In2Al2N3P (C2, no. 5) by evGW@r2SCAN -> computed band gap 1.45 eV
KH3N3C3O3Cl (R3m, no. 160) by r²SCAN (remark: without LO-TO splitting) -> highest zone-center phonon 3349 cm⁻¹
aluminum orthoniobate (Cmmm, no. 65) by AM05 (remark: doubtful: it includes the strain energy of another functional's geometry) -> energy relative to the I-4m2 structure -4.40 meV/atom
KNaTeBr6 (P312, no. 149), uniaxial strain ε = +1% along [11-20] by PET-OMat-S (machine-learned potential) -> volume 39.0 Å³ per atom